Simulation summary

NbCrN [P4/nmm], Cu substituting for Cr, 1 in 8
functional: HISS
density of electronic states g(E) within roughly 0.4 eV on either side of the Fermi level: 0.223 states/eV per atom

rhombohedral Sn3CuAg2 [R-3c]
functional: PET-MAD-S 1.6 (machine-learned potential)
formation enthalpy: 0.11 eV/atom